DFT results

| Compound | Case | Method | Remark | Shift in the O K-edge absorption threshold with respect to the same atom without the defect [eV] | O K-edge absorption centroid shift relative to the same atom without the defect [eV] |
|---|---|---|---|---|---|
| a-InGaZnO₄ cooled at a rate of 3 × 10¹² K/s | O atom (neighbours Ga at 1.78 Å (which has 4 O), Zn at 2.02 Å (4 O), In at 2.18 Å (5 O); 2.22 Å from the defect) at an O vacancy (charge +2; the missing O was bonded to 2 In and 1 Ga; nearest metals In at 2.5 Å, In at 2.6 Å, Ga at 2.6 Å, Ga at 3.2 Å and Zn at 3.2 Å) | r²SCAN with half a core hole | such values missed their lab check; a learned potential made the glass | -1.15 | -0.01 |